Formula; Space group; Theory; Result
monoclinic ordered CoGe1.75Si0.25; C2; PET-OMat-S (machine-learned potential); "G_VRH 59.51 GPa; polycrystalline Young's modulus (Hill) 154.9 GPa; Poisson's ratio (Voigt–Reuss–Hill average) 0.301; isotropic aggregate VP 5.306 km s⁻¹; transverse sound velocity vt of the polycrystalline aggregate 2.830 km s⁻¹; Debye temperature ΘD from the average sound velocity 387.1 K"
monoclinic ordered Sn0.4Ge0.6Te; C2/m; MACE-MPA-0 (machine-learned potential); "G_VRH 25.49 GPa; polycrystalline Young's modulus (Hill) 63.86 GPa"
PdInAl; F-43m; SevenNet-0 (machine-learned potential); "G_VRH 12.88 GPa; polycrystalline Young's modulus (Hill) 36.89 GPa; C11 108.7 GPa; C12 82.02 GPa; C44 12.58 GPa; Poisson's ratio (Voigt–Reuss–Hill average) 0.432"
Ti2PSn; P63/mmc; PET-OMat-S (machine-learned potential); "G_VRH 50.01 GPa; polycrystalline Young's modulus (Hill) 129.4 GPa; C11 139.9 GPa; C12 75.81 GPa; C13 85.27 GPa; C33 178.2 GPa"